Computed values

## cubic barium titanate (Pm-3m, no. 221), uniaxially strained by -0.8% along [110]
SevenNet-l3i5 (machine-learned potential) results
lowest optical phonon at the zone centre (negative if imaginary): -242.1 cm⁻¹

## ordered CuIn0.5Ga0.5O2 (P-3m1, no. 164)
PBE results
lowest optical phonon at the zone centre (negative if imaginary): 47.39 cm⁻¹

## KTl2AsO4 (I-42m, no. 121)
LDA results
lowest optical phonon at the zone centre (negative if imaginary): 50.83 cm⁻¹

## AgCrSeTe (R3m, no. 160)
LDA results
lowest optical phonon at the zone centre (negative if imaginary): 56.03 cm⁻¹

## B2 ruthenium monosilicide, uniaxially strained by -2% along [110]
PBE results
lowest optical phonon at the zone centre (negative if imaginary): 185.1 cm⁻¹

## Ta4CN3 (Pm-3m, no. 221)
SevenNet-l3i5 (machine-learned potential) results
lowest optical phonon at the zone centre (negative if imaginary): -66.16 cm⁻¹

## indium monosulfide (R3m, no. 160)
PET-MAD-S 1.6+D3(BJ) (machine-learned potential) results
lowest optical phonon at the zone centre (negative if imaginary): 42.28 cm⁻¹

## frohbergite (iron ditelluride), +2% [010] uniaxial strain, lateral dimensions fixed
PET-OMat-S (machine-learned potential) results
lowest optical phonon at the zone centre (negative if imaginary): 106.8 cm⁻¹

## LaSbO3 (P21/m, no. 11)
PBE results
lowest optical phonon at the zone centre (negative if imaginary): -98.15 cm⁻¹
mean electronic relative permittivity: 5.521
long-wavelength refractive index (mean over directions): 2.350

## BaLuO2I (Cmcm, no. 63), same cell size and shape as BaBiO2I
PBEsol results
lowest optical phonon at the zone centre (negative if imaginary): 29.54 cm⁻¹

## In2Ag3Ge2 (C2/m, no. 12)
PET-OMat-S (machine-learned potential) results
remark: doubtful
lowest optical phonon at the zone centre (negative if imaginary): 20.87 cm⁻¹

## ordered InSb0.5P0.5 (P-4m2, no. 115)
PBE+D3(BJ) results
lowest optical phonon at the zone centre (negative if imaginary): 44.49 cm⁻¹

## MnPtP (F-43m, no. 216)
PBEsol results
lowest optical phonon at the zone centre (negative if imaginary): 218.6 cm⁻¹

## PdAu (R-3m, no. 166), +0.8% equibiaxial strain in (0001)
PET-MAD-S 1.6 (machine-learned potential) results
lowest optical phonon at the zone centre (negative if imaginary): 96.13 cm⁻¹

## HfNbCl6 (Fm-3m, no. 225)
RPBE results
lowest optical phonon at the zone centre (negative if imaginary): -44.93 cm⁻¹

## CaPbZr2O6 (Amm2, no. 38)
PBEsol results
lowest optical phonon at the zone centre (negative if imaginary): 41.92 cm⁻¹
mean electronic relative permittivity: 5.380
long-wavelength refractive index (mean over directions): 2.320

## Mg2CdZn3O6 (Cm, no. 8), uniaxially strained by -2.25% along [001]
r²SCAN results
lowest optical phonon at the zone centre (negative if imaginary): 62.57 cm⁻¹
mean electronic relative permittivity: 3.876
long-wavelength refractive index (mean over directions): 1.969

## marcasite-type RuAs2 (Pnnm)
RPBE results
lowest optical phonon at the zone centre (negative if imaginary): 123.7 cm⁻¹

## lutetium niobate (Cmmm, no. 65)
MACE-MPA-0 (machine-learned potential) results
lowest optical phonon at the zone centre (negative if imaginary): -190.1 cm⁻¹

## InGaSb2 (P3m1)
PBEsol results
lowest optical phonon at the zone centre (negative if imaginary): 30.40 cm⁻¹

## Cd2LaSbO6 (R-3)
MACE-MPA-0 (machine-learned potential) results
lowest optical phonon at the zone centre (negative if imaginary): 40.08 cm⁻¹

## LaSc2LuO6 (R3), on the lattice of LaSc2BiO6
MACE-MPA-0+D3(BJ) (machine-learned potential) results
lowest optical phonon at the zone centre (negative if imaginary): 99.42 cm⁻¹

## In2AlN2Sb (Imm2, no. 44)
PET-OMat-S (machine-learned potential) results
lowest optical phonon at the zone centre (negative if imaginary): 48.95 cm⁻¹

## Co2CuAl (P3m1, no. 156)
PET-OMat-S (machine-learned potential) results
lowest optical phonon at the zone centre (negative if imaginary): 90.26 cm⁻¹